Calculated properties

When fluorine substituting for oxygen in amorphous InGaZnO4 (O site originally coordinated by two Ga (1.86, 1.90 Å), one Zn (2.06 Å) and one In (2.29 Å)) is calculated with HSE06 (relaxed in HSE06) (remark: a learned potential made the glass; not checked against measurements; one site in one model; the ion has left its site, so it's more like an interstitial near a neutral vacancy), the (+/−) level's depth below the conduction band minimum is -0.59 eV. When a vacancy of B in free-standing monolayer h-BN is calculated with rev-vdW-DF2 (remark: the conduction band edge is a weakly bound state; such values missed their lab check), the (0/−) level's depth below the conduction band minimum is 3.06 eV and the (−/2−) level's depth below the conduction band minimum is -0.74 eV. We ran HISS on N on O's site in amorphous In-Ga-Zn oxide (In:Ga:Zn = 5:1:3) (at an O site originally bonded to Zn at 2.10 Å, In at 2.10 Å, In at 2.12 Å, In at 2.33 Å) (remark: a learned potential made the glass; not checked against measurements, and a related check on crystals missed; one site in one model) and found that its (+/−) level's depth below the conduction band minimum is 1.42 eV and its (+/−) level relative to the valence band maximum is 1.75 eV. When a substitutional nitrogen impurity (N_O) in amorphous In-Ga-Zn-O of composition In:Ga:Zn = 3:1:1 (at the oxygen site bound to zinc at 2.00 and 2.06 Å and to indium at 2.12 and 2.21 Å prior to defect formation) is calculated with r²SCAN (remark: a learned potential made the glass; not checked against measurements, and a related check on crystals missed; a single hole may be bound too weakly; one site in one model), the (+/0) level's depth below the conduction band minimum is 0.45 eV, the (0/−) level's depth below the conduction band minimum is 0.33 eV, the (+/0) level relative to the valence band maximum is 0.61 eV and the (0/−) level relative to the valence band maximum is 0.74 eV. We ran HSE06 on interstitial H in amorphous In-Ga-Zn-O with an In:Ga:Zn atomic ratio of 1:4:1 (sample-averaged) (remark: a learned potential made the glass; not checked against measurements; the RPA puts such levels lower in energy; some of its traps are shallow in r2SCAN, and may ionise in a larger cell) and found that its +1/-1 transition level depth below the conduction band edge, from the global-minimum site of each charge state is -0.28 eV. We ran r²SCAN on a substitutional chlorine impurity (Cl_O) in amorphous In-Ga-Zn-O of composition In:Ga:Zn = 3:2:1 (oxygen site, original nearest neighbors: Ga 1.82 Å, Zn 1.88 Å, In 2.14 Å) (remark: a learned potential made the glass; not checked against measurements; one site in one model) and found that its (+/−) level's depth below the conduction band minimum is -1.10 eV. When interstitial O in amorphous In-Ga-Zn-O with an In:Ga:Zn atomic ratio of 1:2:1 (site of a peroxide dumbbell at defect charge 0, one O lying 1.89 Å from Ga and 2.09 Å from Zn, its partner 2.03 Å from Zn and 2.16 Å from In) is calculated with r²SCAN (remark: a learned potential made the glass; not checked against measurements, and a related check on crystals missed; the RPA puts such levels lower in energy; one site in one model), the (0/2−) level's depth below the conduction band minimum is 0.99 eV. When a substitutional nitrogen impurity (N_O) in amorphous In-Ga-Zn-O of composition In:Ga:Zn = 1:1:4 (on the site of a host O formerly bound to Zn (1.99 Å), Zn (2.03 Å), Zn (2.04 Å) and Zn (2.09 Å)) is calculated with HSE06 (relaxed in HSE06) (remark: a learned potential made the glass; not checked against measurements, and a related check on crystals missed; one site in one model), the (+/0) level's depth below the conduction band minimum is 0.93 eV, the (0/−) level's depth below the conduction band minimum is 1.10 eV, the (+/−) level relative to the valence band maximum is 1.41 eV, the (+/0) level relative to the valence band maximum is 1.49 eV and the (0/−) level relative to the valence band maximum is 1.32 eV. We ran HSE06 on V_O defect in amorphous In-Ga-Zn oxide, In/Ga/Zn = 2/1/3 (average of 4 sites, O surrounded by 2 In + 2 Zn) (remark: a learned potential made the glass; not checked against measurements; the RPA puts such levels lower in energy; leaves out sites that trap nothing; some of its traps are shallow in r2SCAN, and may ionise in a larger cell) and found that its (2+/0) level's depth below the conduction band minimum is 0.02 eV, its trap depth below E_C of the (+2/0) level, after any downhill migration hop in each charge state is -0.46 eV and its +2/0 thermodynamic charge-state transition level below the conduction band minimum, one site for both charges is 0.14 eV. When single hydrogen atom at an oxygen vacancy site in amorphous In-Ga-Zn oxide, cation ratio In:Ga:Zn = 2:1:2 (mean value over the sites) is calculated with HISS (remark: a learned potential made the glass; not checked against measurements; leaves out sites that trap nothing, so probably too deep for the whole film; some of its traps are shallow in r2SCAN, and may ionise in a larger cell), the (+/−) level's depth below the conduction band minimum is -0.54 eV and the trap depth below E_C of the (+1/-1) level, after any downhill migration hop in each charge state is -0.67 eV. When interstitial O in amorphous In-Ga-Zn-O with an In:Ga:Zn atomic ratio of 3:1:2 (peroxide dumbbell when relaxed at charge 0, O–In 2.12/2.20 Å at one end, O–Zn 2.03 Å and O–In 2.19/2.27 Å at the other) is calculated with r²SCAN (remark: a learned potential made the glass; not checked against measurements, and a related check on crystals missed; the RPA puts such levels lower in energy; one site in one model), the (0/2−) level's depth below the conduction band minimum is 0.68 eV. When a-In-Zn-O (In:Zn = 1:1) containing an O_i defect (at a site where it rests at charge 0 as a peroxide ion, with O bonded to Zn at 2.08 Å, In at 2.18 Å, and O bonded to Zn at 1.96 Å, In at 2.19 Å, Zn at 2.36 Å) is calculated with DD-PBE0 (remark: a learned potential made the glass; not checked against measurements, and a related check on crystals missed; one site in one model), the (0/2−) level's depth below the conduction band minimum is 0.97 eV and the (0/2−) level relative to the valence band maximum is 1.79 eV.